Formula; Space group; System; Theory; Shortest Cl–S bond length, q = +1 [Å]
zinc-blende CdS; F-43m; interstitial Cl; r²SCAN; 2.10